DFT results

Crystal  Symmetry  experiment  Theory  Result
UCu4Al8  I4/mmm  density = 6 g/cm³ (CeMn4Al8 type, X-ray)  r²SCAN  density ρ 6.00 g cm⁻³
Sr2Ni(PO4)2  P21/c  -  r2SCAN+U  elastic stiffness constant C44 24.8 GPa; elastic stiffness constant C55 33.2 GPa; elastic stiffness constant C66 37.6 GPa; elastic stiffness constant C15 10.0 GPa; elastic stiffness constant C25 10.6 GPa; elastic stiffness constant C35 15.9 GPa